In3AsSb2 (I-4m2), +0.75% biaxial strain in the (001) plane by DFT (PBEsol) -> V/N 33 Å^3/atom
W7Mo (P-4m2) by DFT (r2SCAN) -> V/N 16 Å^3/atom
InGaPSb (R3m) by PET-OMat-S (machine-learned potential) -> V/N 28 Å^3/atom
half-Heusler TaFeSb (F-43m) by DFT (PBEsol) -> V/N 17 Å^3/atom